We ran r²SCAN on K2ZnO2 in Ibam and found that its net magnetic moment μ is 0.00 μ_B/atom.
We ran GGA-PBEsol on HfZr₃O in Pm3̄m and found that its ΔHf is -1.17 eV atom⁻¹.